First-principles data

formula, method, remark, result
bond scission of adsorbed MoCl2 that gives MoCl* and Cl* on molybdenum (111), harmonic transition-state theory on r2SCAN+rVV10//rev-vdW-DF2, the same calculation in rev-vdW-DF2 missed its lab check on barriers, "log10 of the forward rate coefficient in s⁻¹ at 200 °C 10.1; log10 of the forward rate coefficient in s⁻¹ at 300 °C 10.6; log10 of the forward rate coefficient in s⁻¹ at 400 °C 10.9; lg(k_rev/s⁻¹) at 300 °C, site-normalised, unit coverages 9.5"
Langmuir–Hinshelwood step cyclo[C(CH(CH3)2)CHCHC(CH2)CHCH](a) + O(a) → cyclo[C(C(CH3)2)CHCHC(CH2)CHCH](a) + OH(a) over Ru(0001), harmonic transition-state theory on r2SCAN+rVV10//rev-vdW-DF2, the same calculation in rev-vdW-DF2 missed its lab check on barriers, "log10 of the forward rate coefficient in s⁻¹ per surface site at 200 °C, for unit coverages of the reactants -4.7; log10 of the forward rate coefficient in s⁻¹ per surface site at 300 °C, for unit coverages of the reactants -1.6; log10 of the forward rate coefficient in s⁻¹ per surface site at 400 °C, for unit coverages of the reactants 0.6; lg(k_rev/s⁻¹) at 300 °C, site-normalised, unit coverages 1.7"